1. Rb₂Li₂TeSe in Imma, orthorhombic: M08-HX calculated energy gap 4.65 eV
2. RuPt₂ in C2/m, monoclinic: AM05 calculated energy gap 0.00 eV